First-principles data

Tc2Hg3O8 (P-1)
functional: r2SCAN+rVV10
heat of formation: -1.1 eV/atom

KN3 (potassium azide) (P3121)
functional: DFT-HSE06
heat of formation: 0.0 eV/atom
observed: KN3 (I4/mcm): formation enthalpy = -0.33 kcal/mol

Y3FeCrN5 (Imm2)
functional: DFT-r2SCAN
heat of formation: -1.3 eV/atom

Mn7Cl8 (R3m)
functional: r2SCAN+rVV10
heat of formation: -1.0 eV/atom